1. vacuum-separated ZrO₂ (001) slab containing 7 cation planes and constructed from the tetragonal structure (space group P42/nmc), bare slab, Miller indices for a 3.6 × 3.6 × 5.2 Å cell: r2SCAN+rVV10 (remark: the same calculation in HSE06 missed its lab check; the k-mesh can miss a band edge) depth of the bulk valence band maximum below the average of the two surface vacuum levels 8.14 eV
2. two-atom system of uncharged S and Ga in free space, ΔE = E_pair − ΣE_atom, lowest electronic state identified: scalar-relativistic r2SCAN (remark: not checked against measurements) two-body interaction energy at 1.8 Å separation -2.937 eV, two-body interaction energy at 2 Å separation -3.818 eV
3. one Cr atom on free-standing monolayer 1T-PtS2 with one S vacancy in the upper face: HSE06+rVV10 on r2SCAN+rVV10 geometries (remark: the same calculation in r2SCAN+rVV10 missed its lab check) saddle-point energy for permeation relative to the free atom -0.74 eV, energy at the through-sheet saddle point with respect to an adatom on the defect-free sheet 0.93 eV
4. aluminium nitride (P6₃mc, no. 186), Si_N at the (112̄0) prismatic stacking fault, displacement vector 1/2[11̄01], charge state -1: PBEsol on r2SCAN geometries (remark: not checked against measurements) ΔE_seg (site adjacent to the fault plane, nearest position, negative = segregation favored) -1.259 eV
5. Re2Al (I4/mmm), interstitial Al, in an open site, not as a dumbbell, lowest such form found: r²SCAN relaxation volume in a 96-site supercell 20.7 Å3
6. pristine surface of amorphous InGaZnO₄, C atom (bonded to H, N and 2 C; one of 2 alike) of intact adsorbed SiH3(NiPr2), at a coverage of 0.86/nm²: HSE06 ΔSCF on r2SCAN+rVV10 geometries (remark: its lab check passed, but had no case like this; one small patch, and a learned potential made the glass; partly dissociated, with a bond stretched by over 18%; at best metastable, as a reacted form is lower; a bond of the surface opens) C 1s XPS peak position on a binding-energy scale zeroed at the adsorbate-free surface's vacuum level and calibrated with one measured line 292.16 eV
7. CH₃-terminated amorphous SiO₂ (4.1 Si-CH₃ nm⁻²), O atom (in a molecule with no bond to the surface; bonded to H and C; donating an H bond to O) of intact adsorbed CF3COOH, at a coverage of 0.69/nm²: r2SCAN on r2SCAN+rVV10 geometries (remark: one small patch, and a learned potential made the glass) Bader effective charge of oxygen in the ground state -1.21 e, Bader charge on O in the core-hole state, including the charge of the hole -0.72 e, adsorbate Bader electron gain in the core-hole state (overstates charge transfer) 0.10
8. Li atom inserted into amorphous Nb₂O₅, q = +1, mean over supercells: r²SCAN (remark: a learned potential made the glass) atoms-in-molecules charge of Li at the migration TS 0.91 e, total magnetic moment at the transition state of migration 0 μ_B, first-neighbor distance of Li at the saddle point for migration 1.88 Å, distortion energy of the amorphous matrix at the saddle point for migration 0.68 eV
9. HexSH adsorbed on TiN(111), with a full layer of NH in the places of the next N, intact molecule, surface coverage 0.68 nm^-2: vdW-DF2 (remark: not checked against measurements; an idealized termination) adsorption energy (negative if bound) -0.63 eV
10. single Ni adatom on clean GaN(101̄0), prior to any reaction with the substrate: rev-vdW-DF2 (remark: the same calculation in r2SCAN+rVV10 missed its lab check; the program warned about an electronic state) energy gain on adsorption of an isolated atom, E(slab) + E(free atom) − E(adatom/slab) 3.03 eV
11. orthorhombic Pt₃Si, crystal structure from r2SCAN, cell edges c, a, b in order of increasing length: LAK + Boltzmann transport with a constant mean free path (remark: the same calculation in r2SCAN missed its lab check) apparent carrier concentration from the magnitude of the mean Hall coefficient at 295 K 1.55 ×10²² cm⁻³, Hall mobility per nanometre of carrier mean free path (T = 295 K) 1.42 cm2/V·s
12. amorphous Ga-Zn-O with Ga:Zn = 1:5, O atom (neighbours Zn at 1.98 Å (which has 4 O), Zn at 2.04 Å (3 O), Zn at 2.06 Å (4 O), Zn at 2.09 Å (4 O); 3.1 Å from the defect) at an O vacancy holding one H (charge 0; as H on metal; the missing O was bonded to 2 Ga and 1 Zn; nearest metals Ga at 1.9 Å, Ga at 2.0 Å, Ga at 2.5 Å, Zn at 2.5 Å and Zn at 3.1 Å): r²SCAN (remark: not checked against measurements; a learned potential made the glass; this form is never the stable one in HSE06) ¹⁷O isotropic hyperfine coupling constant -94.0 MHz, smallest-magnitude principal component of the oxygen-17 hyperfine interaction -68.0 MHz, intermediate-magnitude principal component of the oxygen-17 hyperfine interaction -68.0 MHz, ¹⁷O hyperfine tensor eigenvalue of greatest magnitude -145 MHz
13. sapphire (aluminium oxide), Si–O complex (Si_Al–Oᵢ), charge +1, atom: Si with 6 O at 1.65 to 1.89 Å, part of the defect: r2SCAN ΔSCF (remark: such values missed their lab check; the frozen core may make Si's shifts 10 to 20% too large) Si 2p core-level binding energy shift relative to substitutional Si on the Al site in charge state +1 -0.39 eV, initial-state component of the Si 2p XPS chemical shift, referenced to silicon substituting for aluminum in the +1 charge state -0.42 eV, final-state contribution to the Si 2p core-level shift relative to Si on the Al site in charge state +1 0.03 eV
14. reaction cod* → cyclo[CH2CH2CHCHCH2CHCHCH]* + H* on Si-terminated PtSi(011) (axes b < a < c), cod: 1,5-cyclooctadiene: rev-vdW-DF2 (remark: this method missed its lab check) activation barrier relative to the adsorbed reactant 1.09 eV, transition-state energy relative to the gas-phase reactant -0.86 eV
15. dicobalt hexacarbonyl tert-butylacetylene adsorbed on Ru(0001), with a full layer of H in fcc hollows, coverage 0.63 per nm², intact: r2SCAN+rVV10 shortest nonbonded H···Ru distance between adsorbate H and surface Ru 2.92 Å, largest Co-Co bond length change upon adsorption 0.016 Å, largest change in Co-C bond length on adsorption -0.012 Å
16. near-interfacial V_O defect with one S atom added, a-HfO₂ on a-In₃GaZn₂O₈, 0.5 Å from interface 1 on the amorphous In₃GaZn₂O₈ side: r²SCAN (remark: one site in one model; the glass itself may hold the carrier; the same calculation in HSE06 missed its lab check) thermodynamic charge-state transition energy (+2/0) measured from the valence band top of amorphous In₃GaZn₂O₈ 0.29 eV
17. S at the Cu(111)/N-terminated wurtzite AlN(0001̄) coincidence interface, solute at an Cu site, 1.5 Å from the interface plane, 0.72 nm² of interface per solute atom, matching 13:9 surface unit cells, rotated 13.9°, AlN at -2.2% and -2.2% strain: r²SCAN (remark: not checked against measurements; an idealized interface, with no sites tried inside the AlN) segregation energy relative to a substitutional site in bulk Cu (negative = favorable segregation) -0.89 eV
18. MoOBr₄* → MoOBr₃* + Br* on Mo(321): rev-vdW-DF2 (remark: this method puts whole depositions too far uphill) ΔrE for separately adsorbed species -2.44 eV
19. amorphous In-Ga-Zn oxide (In:Ga:Zn = 4:1:1), Zn atom (bonded to 4 O; 3.64 Å from the defect) at an O vacancy holding one H (charge +1; as H on metal; the missing O was bonded to 2 In and 2 Ga; nearest metals Ga at 1.8 Å, Ga at 2.0 Å, In at 2.3 Å, In at 2.4 Å and Ga at 3.4 Å): LAK on r2SCAN geometries (remark: such values missed their lab check; a learned potential made the glass) ⁶⁷Zn quadrupole coupling C_Q (eQV_zz/h) -26.9 MHz
20. hydrogen-covered Si₀.₂₅Ge₀.₇₅ (001) surface with 2×1 periodicity, apart from the reaction site, with in-plane lattice constrained to silicon (ε = −3.0%), reaction SiHCl3(g) → SiHCl2* + Cl* (dissociative adsorption) at the two atoms of one dimer (bare Si and bare Si), surface cell area 2.36 nm²: transition-state theory on RPBE//r2SCAN+rVV10 (remark: r2SCAN+rVV10 missed its lab check on barriers; a barrierless path may exist; one random arrangement of the alloy) lg(r/s⁻¹) per free surface site, gas → TS, 1 Torr, 300 °C -3.9, lg(r/s⁻¹) per free surface site, gas → TS, 1 Torr, 400 °C -3.2, lg(r/s⁻¹) per free surface site, gas → TS, 1 Torr, 500 °C -2.6
21. two-atom system of uncharged Ti and Zr in free space, lowest-energy state found, separate α and β spatial orbitals: scalar-relativistic Hartree-Fock (remark: unlike r2SCAN's) N↑ − N↓ at 0.3 Å separation 4, N↑ − N↓ at 1.2 Å separation 2, N↑ − N↓ at 1.3 Å separation 2, N↑ − N↓ at 1.4 Å separation 2, N↑ − N↓ at 1.5 Å separation 2, N↑ − N↓ at 1.6 Å separation 2
22. otherwise H-saturated Si(110), reaction SiH4(g) → SiH3* + H* (dissociative adsorption) at two bonded surface atoms (bare Ge and bare Ge), surface cell area 1.25 nm²: rev-vdW-DF2//r2SCAN+rVV10 (remark: r2SCAN+rVV10 missed its lab check on barriers) activation barrier from the adsorbed state 0.81 eV, apparent activation energy (TS relative to the separated reactants) 0.52 eV, Ea,rev 1.92 eV, energetic span δE, max(Ej − Ei) with state j after state i 0.81 eV
23. isolated MgO(100) slab of 4 cation planes built from the B1 (Fm-3m) phase, before adsorption: HSE06 on r2SCAN+rVV10 geometries (remark: not checked against measurements; the k-mesh can miss a band edge) ionisation potential averaged over the two faces 6.10 eV, EA (average of both surfaces) 1.15 eV, calculated VBM–CBM gap (counting any surface states) 4.96 eV
24. an O vacancy near the interface of nitrided SiO2 on the polar faces of 4H-SiC, 3.9 Å into the amorphous SiO2 from interface 1, the Si face, (0001), of 4H-SiC against nitrided SiO2, at a site bonded to 2 Si, Fermi level at the VBM of 4H-SiC, against O2 molecules: HISS (remark: one site in one model; not converged with the cell's size; not checked against measurements) defect formation energy in charge state +2 4.90 eV